crystal & system & theory & remark & result \\
\hline
reaction [CH3][N]1[SiH]2[N]([CH3])[C]12[CH3]* → [CH3][N]1[Si]2[N]([CH3])[C]12[CH3]* + H* on Ni/Si-terminated NiSi(010) (axes b < a < c) & - & harmonic transition-state theory on RPBE//rev-vdW-DF2 & it probably has a faster way to split & log10 of the backward rate constant in s⁻¹ (300 °C, per site at unit coverages) 3.5; log10 of the reaction probability per collision from the gas (300 °C) 0.0 \\
amorphous Ga-Zn oxide (Ga:Zn = 5:1) & O atom (of a hydroxyl; neighbours Ga at 1.85 Å (which has 4 O), Zn at 2.13 Å (5 O); H at 0.981 Å; 0.98 Å from the defect) at interstitial H (charge -1; as a hydroxyl; nearest metals Ga at 2.3 Å, Ga at 2.5 Å, Ga at 2.6 Å, Zn at 2.7 Å and Ga at 2.9 Å) & LAK on r²SCAN geometries & such values missed their lab check; a learned potential made the glass; metals trap two of the electrons & quadrupole coupling C_Q of ¹⁷O 6.30 MHz; field-gradient asymmetry η 0.49 \\